First-principles data

ScZr5Rh6(010) (space group Cmmm, no. 65), 20.7 Å film by MACE-MPA-0 (machine-learned potential) => surface energy σ 1.42 J/m^2
skutterudite IrAs3, substitutional cobalt on the iridium site, 1 in 8 by DFT-r2SCAN => cell parameter a 8.481 Å, mean distance between the dopant and its 6 nearest neighbours 2.373 Å, relative change in volume per atom -1.174 %
ordered Hf0.5Zr2.5Ru2 (space group P4/mmm, no. 123) by optB88-vdW => electronic DOS in a window of about ±0.4 eV centered on the Fermi energy 0.624 states/eV per atom
BaCaFe2O6 (space group P4/mmm, no. 123), substitutional strontium on the calcium site, 1 in 4 by DFT-HSE06 (remark: doubtful: it includes the strain energy of another functional's geometry) => energy of substitution -0.17 eV
TlMnAlF6 (space group P312, no. 149), substitutional sulfur on the fluorine site, 1 in 18 by PBEsol+DMFT => long-time d-shell moment in the paramagnet (maximum over sites) 4.920 μ_B, highest instantaneous on-site magnetic moment of the d electrons 4.928 μ_B
Sc3HfZr2Ir6 (space group Cmmm, no. 65) by DFT-HSE06 => electronic DOS in a window of about ±0.4 eV centered on the Fermi energy 0.366 states/eV per atom, ΔH_mix relative to ScHfIr2 (P4/mmm) and ScZrIr2 (P4/mmm) 1.123 meV/atom
ordered Rb0.8K0.2I (space group Immm, no. 71), neutral vacancy on the rubidium sublattice (site 2 of 2), 30-atom cell, from the pure elements by DFT-PBEsol (remark: doubtful) => defect formation enthalpy ΔHf 4.38 eV
L12 Ni3Ge (space group Pm-3m, no. 221), substitutional silicon on the germanium site, 1 in 8 by SevenNet-l3i5 (machine-learned potential) => energy of substitution -0.72 eV
Co2C (space group Pnnm), Bi substituting for Co, 1 in 16 by r²SCAN+SOC => electronic DOS in a window of about ±0.4 eV centered on the Fermi energy 0.856 states/eV per atom
CaScCu2Ge2(11-20) (space group P-3m1, no. 164), 6.3 Å film by DFT-HSE06 => theoretical band-gap energy 0.00 eV
Li4OCl2 (space group I4/mmm, no. 139) by DFT-r2SCAN => average volume per atom 13.0 Å3/atom
Sr2CuCrO3S(100) (space group P4/nmm, no. 129), 5.8 Å film by DFT-HSE06 => surface energy σ 0.95 J/m^2
Nb4AlC2P (space group P-6m2, no. 187), substitutional silicon on the aluminum site, 1 in 4 by DFT-r2SCAN => electronic DOS in a window of about ±0.4 eV centered on the Fermi energy 0.370 states/eV per atom
NbWMo4(010) (space group Cmm2, no. 35), 4.5 Å film by HSE12s+SOC => electron work function 4.56 eV
ordered Ta0.8Nb0.2W (space group P4/mmm, no. 123) by r²SCAN+SOC (remark: doubtful: it includes the strain energy of another functional's geometry) => heat of formation -0.08 eV per atom
Ca2Rh3Zn (space group R-3m, no. 166) by HSE12s => electronic DOS in a window of about ±0.4 eV centered on the Fermi energy 0.415 states/eV per atom